compound & symmetry & case & method & electronic density of states near the Fermi level (within about 0.4 eV) [states/eV per atom] & E_strained − E_unstrained [meV/atom] & average in-plane stress (tensile positive) [GPa] \\
\hline
NbMo2TiS8 & P3m1, #156 & -1% isotropic strain within the (0001) plane & GFN1-xTB (tight binding) & 0.417 & 1.726 & -1.788 \\